Calculations on GdV2O4 (Fddd, orthorhombic) with r2SCAN+U yield a formation energy of -2.9 eV per atom.